When Y₂SbTe₃ [No. 115] is calculated with r2SCAN+rVV10, the modulus of rigidity is 35 GPa and the Young modulus is 90 GPa.

We ran r2SCAN on zincospiroffite (Zn₂Te₃O₈) and found that its modulus of rigidity is 21 GPa and its Young modulus is 54 GPa.

We ran r2SCAN on CrFeAl₄ [No. 123] and found that its modulus of rigidity is 104 GPa and its Young modulus is 245 GPa.

We ran r2SCAN on Al₃CrO₆ [No. 146] and found that its modulus of rigidity is 152 GPa and its Young modulus is 379 GPa.